DFT results

Calculations on CCCHCHCCC* on Ru(0001) with r2SCAN+rVV10//rev-vdW-DF2 (remark: the same calculation in rev-vdW-DF2 missed its lab check) yield an E_form using CH4 gas and H2 gas as references of 8.96 eV.
Calculations on MoHOCl2 adsorbed on Mo(110) with optB88-vdW//rev-vdW-DF2 (remark: the same calculation in rev-vdW-DF2 missed its lab check; a pose with a barely broken bond is lower; some starts fell apart, so it may be short-lived) yield a formation energy relative to Mo(s), HCl(g), H2O(g) and H2(g) of -4.77 eV.
With r²SCAN, we obtain for the chlorine-on-oxygen substitutional defect in amorphous indium-gallium-zinc oxide (In:Ga:Zn molar ratio of 1:3:2) (O site originally coordinated by two Ga (1.82, 1.88 Å) and one Zn (1.94 Å), Fermi level at the CBM, referenced to ½Cl2 and ½O2) (remark: a learned potential made the glass; not checked against measurements; one site in one model) a ΔEf (charge +1) of 1.96 eV.
Calculations on N_O in low-density a-InGaZnO4 (4.75 g/cm³) (n-type limit (EF at the CBM), chemical potentials set by ½N2 and ½O2, original first shell of the O site: Ga at 1.82 Å, In at 2.07 and 2.17 Å) with HSE06 (relaxed in HSE06) (remark: a learned potential made the glass; not checked against measurements, and a related check on crystals missed; one site in one model) yield a ΔEf (charge +1) of 6.37 eV, a ΔEf (charge 0) of 4.68 eV and a ΔEf (charge -1) of 4.22 eV.
Calculations on PF* on Rh(111) with rev-vdW-DF2 (remark: this method missed its lab check) yield a formation energy referenced to gas-phase HF, PH3 and H2 of -2.66 eV.
Calculations on PF on tetragonal MoSi2(112) with Si termination with rev-vdW-DF2 (remark: this method missed its lab check) yield a formation energy referenced to gas-phase HF, PH3 and H2 of -1.01 eV.
With r2SCAN+rVV10//rev-vdW-DF2, we obtain for CCHCHCHCHC* on O-precovered Ir(111), 5.8 O nm⁻² (in-plane cell area 1.03 nm²) (remark: the same calculation in rev-vdW-DF2 missed its lab check on clean surfaces) an E_form using CH4 gas and H2 gas as references of 7.15 eV and a change in adsorption energy relative to the clean surface (positive = weaker binding) of 1.39 eV.
Calculations on interstitial Cl in amorphous Ga-Zn oxide (Ga:Zn = 2:1) (at a site where it rests at charge -1 as a chloride ion, with Cl bonded to Zn at 2.22 Å, Fermi level at the conduction band minimum, against ½Cl2) with DD-PBE0 (remark: a learned potential made the glass; not checked against measurements; one site in one model) yield a ΔEf (charge -1) of -1.90 eV.
Calculations on one extra H2O molecule (intact or dissociated into two OH groups) in amorphous In-Ga-Zn-O (In:Ga:Zn = 2:1:1) (mean over sites beside voids, Fermi level at the conduction band minimum, against water vapour) with HISS (remark: a learned potential made the glass; not checked against measurements, and a related check on crystals missed; without dispersion) yield a formation energy (charge 0, as two hydroxyls) of -1.08 eV and a formation energy (charge 0, as a whole molecule) of -0.48 eV.